Computed values

Within r2SCAN, Co3Rh (P63/mmc) is found to have a calculated VBM–CBM gap of 0.00 eV.
Within PET-MAD, harmonic, on a structure that the potential relaxed and DFT didn't, In4N5Sc (P3m1, trigonal) is found to have a frequency of the softest zone-centre optic mode with a machine-learning interatomic potential (negative when imaginary) of 9 1/cm, a maximum phonon frequency at Γ from a machine-learned interatomic potential (no NAC) of 605 1/cm, a lowest phonon frequency at cell-doubling wavevectors from a machine-learning potential (negative if imaginary) of 4 1/cm, an imaginary soft-mode frequency from an ML potential (most negative value, 0 if none) of 0 1/cm, a maximum phonon frequency (machine-learning potential) of 655 1/cm and an average phonon frequency from a machine-learning interatomic potential of 339 1/cm.
Within r2SCAN, CuIn3Si2 (Cmcm, orthorhombic) is found to have a mean atomic volume of 21.6 Å3/atom.
MnSb2Se5 (P3, trigonal) was studied in r2SCAN+rVV10, where its density ρ equals 5.37 g/cm3, its formation energy with respect to competing phases equals 37 meV per atom, its E_coh equals 3.22 eV atom⁻¹ and its DOS at EF equals 0.08 per eV per atom.
Ca3ZrO5 (Cmc21) was studied in r2SCAN, where its mean atomic volume equals 13.5 Å3/atom.
Within r2SCAN, AlCa3Co5Si6 (Imm2, orthorhombic) is found to have an E_form of -0.46 eV atom⁻¹.
the (2-1-11) BeO6V2 surface (P3_212, trigonal) was studied in r2SCAN, where its surface formation energy equals 0.72 J/m2.
Ca2OSe (P-1, triclinic) was studied in r2SCAN, where its E_form equals -2.68 eV atom⁻¹.
YNiCoO4 (Pnma) was studied in r2SCAN+U, where its calculated VBM–CBM gap equals 1.83 eV.
Within HSE06, La2O9Tc3 (Imma, orthorhombic) is found to have a calculated VBM–CBM gap of 2.55 eV.
TiW3 (Immm) was studied in r2SCAN, where its rigidity modulus equals 94 GPa and its elastic modulus equals 251 GPa.
BiF5Sn (Pmn2_1, orthorhombic) was studied in r2SCAN+rVV10, where its E_form equals -2.56 eV atom⁻¹.
Sm2Mn2Co15 (R-3m) was studied in r2SCAN, where its rigidity modulus equals 59 GPa and its elastic modulus equals 157 GPa.
Within r2SCAN, GaO2Y (P31m, trigonal) is found to have a density ρ of 5.38 g/cm3, a formation energy with respect to competing phases of 122 meV per atom, an E_coh of 5.91 eV atom⁻¹ and a DOS at EF of 0.08 per eV per atom.
Within HSE06 with spin-orbit coupling, As4CuGaGeSn (I-4, tetragonal) is found to have a HSE06 direct–fundamental gap difference including SOC of 0.00 eV and a SOC-induced band gap narrowing (HSE06) of 0.10 eV.
Within vdW-DF-cx, KSbTe2 (C2/c, monoclinic) is found to have an E_form of -0.46 eV atom⁻¹.